a-InGaZnO4 (cooling rate 3 K/ps), Ga atom (bonded to 5 O at 1.83 to 2.15 Å), defect-free, quenched sample 1 by r2SCAN with semicore states (remark: such values missed their lab check; a learned potential made the glass) → nuclear quadrupole coupling constant C_Q of ⁷¹Ga 9.7 MHz
the gas-phase dissociation MoF4(OH)⁻ → MoF3(OH) + F⁻ by ωB97M-V//ωB97X-D3(BJ) (remark: not checked against measurements) → D(0 K) 3.91 eV
monoclinic hafnium dioxide, O-site P, on the O site with 3 Hf neighbours at a mean 2.08 Å, net spin 0 μB at charge +5 and 1 μB at charge +4, in a metastable form at charge +4 by r2SCAN meta-GGA (remark: it has rearranged away from the named sites; one charge is never the lowest (negative U); the host also self-traps holes; such barriers missed their lab check, and real ones can be far lower) → classical h⁺ capture barrier (CCD curve crossing, q_initial = +4) 0.00 eV, hole capture barrier from Marcus theory (initial charge state +4) 0.02 eV
hydrogenated amorphous silicon carbonitride (SiCN:H) with 21% H (modelled as Si46N32C26H28), reaction Si-C + HF → Si-F + H-C of one molecule with one Si-C bond, at one 2.03 Å bond picked for a low transition state, with the attacked Si bonded to 2 N and 2 C, and the leaving C to 4 Si at angles of 112°, 121° and 131° to the bond by transition-state theory on r2SCAN+rVV10 (remark: not checked against measurements; the glass is a bond-switching model; no tunnelling or back reaction) → log₁₀ A (pre-exponential factor A in s⁻¹, with zero-point correction, 25 °C) 14.3, log₁₀ A (pre-exponential factor A in s⁻¹, with zero-point correction, 400 °C) 13.3, log₁₀ A (pre-exponential factor A in s⁻¹, with zero-point correction, 900 °C) 13.0
amorphous TiO2 surface with an OH density of 4.1 nm⁻², TiCl4 adsorbed on a full inhibitor layer of aniline (bound by aniline + OH* → C6H6N* + H2O; 2.7 per nm²), less one molecule per cell,, 1.46 nm² cell, gas at 10 Pa by transition-state theory on rev-vdW-DF2//r2SCAN+rVV10 (remark: not checked against measurements; one patch of a glass that a learned potential made; with estimated vibrations) → log₁₀ of the equilibrium fractional surface coverage of the undissociated molecule at 250 °C, reactions excluded 0.0
reactant complex of the gas-phase ligand exchange MoH2Cp2 + AlI3 → MoHCp2I + AlHI2, singlet by PBE0-D3(BJ)//ωB97X-D3(BJ) (remark: not checked against measurements) → ΔH_298 with respect to the isolated reactants -143.8 kJ mol⁻¹
hexagonal dipalladium silicide [No. 189], suspended (11-20)-oriented film, 0.65 nm in thickness,, 10 atomic layers, unlike faces with the top one Pd-terminated and cut 0.44 Å above the next Pd layer by r2SCAN meta-GGA (remark: this method missed its lab check on elements' work functions) → mean work function φ (upper and lower surfaces) 4.55 eV
*CHCHCCHCHO → *CCHCCHCHO + *H over Ru(0001) by rev-vdW-DF2 → breaking C-H bond distance at the TS 1.60 Å, imaginary frequency of the transition state (magnitude, rigid slab) 817 cm^-1, q_ads(TS), net Bader charge -1.21 e, ZPE correction to E_a,fwd -0.09 eV
gas-phase DI channel e⁻ + HfOCl → 2e⁻ + HfCl⁺ + O by B2GP-PLYP-D3(BJ)//ωB97X-D3(BJ) (remark: not checked against measurements) → thermochemical reaction threshold ΔE(0 K) 14.63 eV
F-terminated amorphous SiO2 (4.1 F nm⁻²), N atom (bonded to 2 C, and to Si of the surface) of intact adsorbed pyridine, coverage 0.69 per nm² by PBEsol ΔSCF on r2SCAN+rVV10 geometries (remark: not checked against measurements; one small patch, and a learned potential made the glass; the surface is metastable, as it has a lower form) → core-level N 1s binding-energy shift (relative to N bonded to 2 C in gaseous pyridine) 1.59 eV
[SiO2(C6H4NO2)(OH)]²⁻ anion in water, tetrahedral, singlet, ligand bound by 1 ring N; ligand, in any protonation state: picolinate by ωB97M-V/SMD//B3LYP-D4 with 12 explicit outer waters → summed IAO partial charge of the outer waters -0.75 e
partially Br-substituted Si(110):H (one H per top Si atom, 7.2 H nm⁻² exchanged for Br), reaction H(surface) + HBr(g) → Br(surface) + H2(g), 1.25 nm² cell by rev-vdW-DF2//r2SCAN+rVV10 (remark: r2SCAN+rVV10 missed its lab check on metals; a rebuilt layer, which a real surface needn't reach) → coverage-averaged reaction energy, 0 → this coverage -0.71 eV, ΔE_r averaged over the coverage interval starting at 4.8 nm⁻² and ending at this coverage -0.47 eV
one In-for-Si substitution 5.1 Å deep in PtSi(011) with Si termination, axes b < a < c by rev-vdW-DF2 → height of In relative to the top atomic plane of the clean surface -5.09 Å, off-site relaxation distance of indium 0.08 Å, shortest d(In–Pt) 2.62 Å, shortest d(In–Si) 2.97 Å, Bader charge on In 0.76 e, maximum host-atom displacement 0.23 Å
perovskite-type BaTiO3 in which zirconium replaces 6 of the titanium atoms in 8 formula units, one quasi-random cell, stress-free, space group P4mm, pseudocubic axes a ≤ b ≤ c by PBEsol on r2SCAN+rVV10 geometries (remark: not checked against measurements; its symmetry isn't settled) → mean Z*_aa(Ti) 6.06 e, mean Born charge of titanium in the b direction 6.06 e, average Born effective charge of Ti along the c axis 4.93 e, mean Z*_aa(O) -3.00 e, mean Born charge of oxygen in the b direction -3.00 e, average Born effective charge of O along the c axis -2.87 e
gaseous Fe(CO)4(PH3), name: tetracarbonyl(phosphine)iron by ωB97M-V without VV10//ωB97X-D3(BJ) (remark: not checked against measurements) → mean static electronic polarisability 17.2 Å³
gas-phase reaction WOI2 → WI2 + O by PBE0-D3(BJ) (remark: not checked against measurements) → Δ_rH(298 K) 712.7 kJ mol⁻¹, Δ_rS(298 K, 1 bar) 139 J/(mol K)
hydroxylated m-ZrO2(-111) slab carrying 4.5 bridging OH per nm², reaction Mo(MeCp)(CO)2(NO) → Mo(MeCp)(CO)(NO)* + CO (Mo(MeCp)(CO)2(NO) = dicarbonyl(methylcyclopentadienyl)(nitrosyl)molybdenum), 1.33 nm² cell by r2SCAN+rVV10 → partial charge of the reacting O atom at the transition state from Bader analysis -1.23 e, partial charge of the reacting Mo atom at the transition state from Bader analysis 1.73 e, partial charge of the reacting C atom at the transition state from Bader analysis 1.05 e
the aqueous cleavage of the Si-Si bond of SiH-Si at a corner of a ten-atom cage cut from silicon and capped with H, as on a (111) face (a cluster model of silicon) by HF, 3 further explicit waters, etchant at 1 mol/L, an alternative to the lowest path found, direct path with no adduct by ωB97M-V/SMD//B3LYP-D4 (remark: this method missed its lab check) → Δ‡G at 25 °C (greatest increase from the reactants or any preceding local minimum) 131.3 kJ mol⁻¹
monoclinic tungsten(V) chloride [No. 12] by rev-vdW-DF2 (remark: not checked against measurements; open d shells are described poorly without a U) → Gibbs free energy of formation at 200 °C from solid W and Cl2 gas at 1 bar (harmonic approximation) -0.686 eV/atom, Gibbs free energy of formation at 300 °C from solid W and Cl2 gas at 1 bar (harmonic approximation) -0.624 eV/atom, Gibbs free energy of formation at 400 °C from solid W and Cl2 gas at 1 bar (harmonic approximation) -0.564 eV/atom
wurtzite gallium mononitride [No. 186], Ga-site Li neighboring the F interstitial, in its lowest form at each charge by DD-r2SCAN (remark: the pair may not be bound; not checked against measurements) → lowest principal value of the force dipole tensor at defect charge q = -3, Fermi level at the top of the valence band (positive when it dilates the crystal) 11.9 eV, elastic dipole tensor, middle principal component, q = -3, E_F at VBM, positive if the defect expands the lattice 13.0 eV, largest principal value of the elastic dipole tensor in charge state -3 with the Fermi level at the VBM (positive for lattice expansion) 21.3 eV
a single Ir adatom at an A step (with a square microfacet), with Ru in every second site of its edge, of Ir(111) by RPBE (remark: the added element's arrangement is assumed) → adatom energy at the step bottom relative to the terrace -1.304 eV
gaseous WOI2, name: diiodooxotungsten by ωB97X-D3(BJ) → ZPE 0.115 eV
gas-phase reaction Ti(NHtBu)(NMe2)3 → Ti(NH2)(NMe2)3 + Me2C=CH2 by transition-state theory on ωB97M-V//PBE0-D3(BJ) (remark: not checked against measurements) → decadic logarithm of k∞ in s⁻¹ at a temperature of 200 °C -18.8, decadic logarithm of k∞ in s⁻¹ at a temperature of 300 °C -13.2, decadic logarithm of k∞ in s⁻¹ at a temperature of 400 °C -9.3
cubic scandium trialuminide [No. 221], B interstitial, most stable site, B next to 4 Al and 2 Sc by r2SCAN meta-GGA (remark: rough, from a coarse k-mesh) → V_rel 12.8 Å³
the gas-phase dissociation MoBr(CO) → MoBr + CO by ωB97M-V//ωB97X-D3(BJ) (remark: not checked against measurements) → ΔE_diss(0 K) 1.30 eV
cubic aluminium [No. 225], step running along the [010] direction on the (100) facet, unreconstructed, one layer high, from the vicinal (301) surface with terraces 6.0 Å wide, for the Al atom with 11 neighbours within 3.41 Å by DFT (PBEsol) → outward displacement from the bulk position normal to the vicinal surface -0.03 Å, mean bond strain with respect to the bulk crystal -0.3 %
gaseous Zn(GeH3)Cl⁺, doublet, cation of: chloro(germyl)zinc by ωB97X-D3(BJ) → ZPE 0.633 eV, lowest vibrational frequency in the harmonic approximation 41 cm^-1, max. harmonic vib. freq. 2262 cm^-1
zinc-blende gallium monoarsenide, As-site S, charge +1, no free-carrier scattering, 1e20 defects/cm³ by PBEsol (partly with r2SCAN force constants) + T-matrix and Boltzmann transport (remark: the same calculation in r2SCAN missed its lab check on dopants that give free carriers; the defect's scattering is probably a little low) → 300 K lattice thermal conductivity with phonon MFPs boundary-limited to 20 nm 5.66 W/(m K), 300 K lattice thermal conductivity with phonon MFPs boundary-limited to 100 nm 12.0 W/(m K), 300 K lattice thermal conductivity with phonon MFPs boundary-limited to 1000 nm 22.2 W/(m K)
tetragonal SnO2 (P42/mnm) with 6.25% of the Sn atoms replaced by Mo (1.7×10²¹ cm⁻³), periodic array of neutral dopants, at the undoped r2SCAN lattice, no spin-orbit coupling by HSE06 on r2SCAN geometries (remark: not checked against measurements) → mean energy of the lowest minority-spin Mo d level in the conduction band (above the valence band edge) 5.08 eV, bottom of the lowest minority-spin Mo d level in the conduction band (above the valence band edge) 4.94 eV, top of the lowest minority-spin Mo d level in the conduction band (above the valence band edge) 5.18 eV, filling of the lowest minority-spin Mo d level in the conduction band 0.0 %, share on Mo of the lowest minority-spin Mo d level in the conduction band 76 %
bare molybdenum(110), reaction MoCp2H2 → MoH(C5H5)2* + H* (MoCp2H2 = bis(cyclopentadienyl)dihydridomolybdenum), 1.12 nm² cell, gas at 10 Pa by transition-state theory on rev-vdW-DF2//r2SCAN+rVV10 (remark: this method missed its lab check on sticking probabilities; a lower path may exist; the adsorbed molecule has a nearly broken bond; the product isn't quite the equation's; the saddle may be that of another motion) → log10 of the net turnover frequency in s⁻¹ at 150 °C, neglecting competing reactions 4.2, log10 of the net turnover frequency in s⁻¹ at 250 °C, neglecting competing reactions 4.2, log10 of the net turnover frequency in s⁻¹ at 350 °C, neglecting competing reactions 4.1, log10 of the net turnover frequency in s⁻¹ at 450 °C, neglecting competing reactions 4.1
the gas-phase dissociative ionization e⁻ + In(SiH3)3 → In(SiH3)2 + SiH3⁺ + 2 e⁻ by r2SCAN-D4//ωB97X-D3(BJ) (remark: not checked against measurements) → thermochemical reaction threshold ΔE(0 K) 10.74 eV
amorphous Ga-Zn-O with Ga:Zn = 1:5, O atom (bonded to 4 Zn at 1.92 to 2.11 Å), defect-free, quenched sample 1 by LAK on r2SCAN geometries (remark: such values missed their lab check; a learned potential made the glass) → ¹⁷O quadrupole coupling C_Q (eQV_zz/h) 2.75 MHz